[DFT-r2SCAN] Zr4GaC2 (Cmcm, #63), neutral antisite Zr on the Ga sublattice (ZrGa), supercell size: 42 atoms, reference: pure elements: formation energy = 3.4 eV